At the BLYP level, Ba1 Ir1 (space group Cmcm) (remark: doubtful: it includes the strain energy of another functional's geometry) shows a formation energy of -0.50 eV per atom.